First-principles data

According to DFT-LDA, Be_Al (4-fold site) in Al2Ca2O5 (Ima2, No. 46) (site fraction 1/8) (remark: doubtful: the moment doesn't fit the electron count, so bands are partly filled on this k-mesh) has a cell spin magnetic moment of 0.775 μ_B and a largest atomic spin magnetic moment of 0.065 μ_B. At the HSE06 hybrid DFT level, Pt_Fe (site 1 of 2) in Fe3O4 (Amm2, No. 38) (site fraction 1/18) shows a cell spin magnetic moment of 4 μ_B and a largest atomic spin magnetic moment of 4.126 μ_B. According to r2SCAN+D3(BJ), neutral Cu_i in Na6OTe2 (P-3m1, No. 164) (supercell size: 27 atoms) has a cell spin magnetic moment of 0.926 μ_B and a largest atomic spin magnetic moment of 0.023 μ_B. At the DD-RSH-CAM level, Fe_W in α-WO3 (P4/nmm, No. 129) (x_Fe = 25%) shows a cell spin magnetic moment of 4 μ_B and a largest atomic spin magnetic moment of 1.366 μ_B. According to DFT (PBEsol), Cd_Cr (site 1 of 4) in Cr3KS5 (C2/m, No. 12) (site fraction 1/12) (remark: not the ground state; doubtful: it relaxed to a cell whose proportions differ from the given one's by over 8%) has a cell spin magnetic moment of 32 μ_B and a largest atomic spin magnetic moment of 2.788 μ_B. At the DFT-LDA level, a neutral Ga interstitial in GaBP2 (Pmc21) (32-atom cell) (remark: doubtful) shows a cell spin magnetic moment of 0.222 μ_B and a largest atomic spin magnetic moment of 0.055 μ_B. At the DFT-LDA level, neutral Ti_Bi in BiTiSe2 (P-6m2, No. 187) (supercell size: 36 atoms) (remark: doubtful) shows a cell spin magnetic moment of 1.748 μ_B. According to TASK, Te_Br in PtK2Br4 (P4/mmm, No. 123) (site fraction 1/16) has a cell spin magnetic moment of 1 μ_B. At the r2SCAN meta-GGA level, neutral V_P (next to 2 Al and 2 Ga) in Al2GaP2As (Cm, No. 8) (supercell size: 36 atoms) (remark: doubtful) shows a cell spin magnetic moment of 0.333 μ_B and a largest atomic spin magnetic moment of 0.046 μ_B. At the HSE06 hybrid DFT level, neutral O_i in CoMnNbHf (F-43m, No. 216) (supercell size: 32 atoms) shows a cell spin magnetic moment of 10.42 μ_B and a largest atomic spin magnetic moment of 1.716 μ_B. According to r2SCAN meta-GGA, neutral V_N (site 1 of 2) in CuK3C4N4 (R3c, No. 161) (supercell size: 24 atoms) has a cell spin magnetic moment of 3 μ_B and a largest atomic spin magnetic moment of 1.664 μ_B. According to r2SCAN meta-GGA, Hg substituting for Cd in Cd2MnSbO6 (C2/m) (1 in 8) (remark: not the ground state) has a cell spin magnetic moment of 16 μ_B and a largest atomic spin magnetic moment of 3.463 μ_B. At the DFT (PBEsol) level, neutral Sc_In (site 2 of 2) in In2ScRbCl6 (R3, No. 146) (supercell size: 40 atoms) shows a cell spin magnetic moment of 2 μ_B and a largest atomic spin magnetic moment of 0.509 μ_B. At the r2SCAN meta-GGA level, S_As (site 1 of 2) in Ga3NPAs (P3m1, No. 156) (site fraction 1/8) (remark: doubtful: the moment doesn't fit the electron count, so bands are partly filled on this k-mesh) shows a cell spin magnetic moment of 0.556 μ_B and a largest atomic spin magnetic moment of 0.035 μ_B. According to DFT (PBEsol), As substituting for Te (site 3 of 4) in MgZn6S3Te4 (Cm) (1 in 12) (remark: doubtful) has a cell spin magnetic moment of 0.127 μ_B and a largest atomic spin magnetic moment of 0.021 μ_B. At the DFT (PBEsol) level, neutral V_P in σ-Ni2P2O7 (supercell size: 44 atoms) (remark: not the ground state; doubtful: the cell isn't fully relaxed) shows a cell spin magnetic moment of 17 μ_B and a largest atomic spin magnetic moment of 1.642 μ_B. At the AM05 level, neutral V_O in Mn3O4 (I41/a, No. 88) (supercell size: 28 atoms) shows a cell spin magnetic moment of 12 μ_B and a largest atomic spin magnetic moment of 4.525 μ_B. According to DFT (PBEsol), I_Te in SbGaS2Te (Cc, No. 9) (site fraction 1/6) has a cell spin magnetic moment of 1 μ_B and a largest atomic spin magnetic moment of 0.227 μ_B. According to EV93, neutral V_Au in AuNaO2 (Cmcm, No. 63) (supercell size: 48 atoms) has a cell spin magnetic moment of 2.991 μ_B and a largest atomic spin magnetic moment of 0.341 μ_B. At the r2SCAN meta-GGA level, a neutral Rb interstitial in Rb2LiVO4 (Cmc21) (32-atom cell) shows a cell spin magnetic moment of 1 μ_B and a largest atomic spin magnetic moment of 0.678 μ_B. According to BEEF-vdW, As_S (4-fold site) in CuYS2 (Pnma, No. 62) (site fraction 1/16) (remark: doubtful: the moment doesn't fit the electron count, so bands are partly filled on this k-mesh) has a cell spin magnetic moment of 0.780 μ_B and a largest atomic spin magnetic moment of 0.179 μ_B. According to DFT-LDA, Re_Mn in MnI4 (P-1, No. 2) (site fraction 1/6) (remark: doubtful: the moment doesn't fit the electron count, so bands are partly filled on this k-mesh) has a cell spin magnetic moment of 18.25 μ_B and a largest atomic spin magnetic moment of 3.333 μ_B. According to HSE06 hybrid DFT, neutral V_N (site 3 of 6) in Ga2In3ScN6 (P3m1, No. 156) (supercell size: 36 atoms) (remark: doubtful) has a cell spin magnetic moment of 1 μ_B. At the optB88-vdW level, Hf substituting for Ca in CaWO4 (C2/c) (1 in 4) (remark: doubtful: the moment doesn't fit the electron count, so bands are partly filled on this k-mesh) shows a cell spin magnetic moment of 1.11 μ_B and a largest atomic spin magnetic moment of 0.772 μ_B.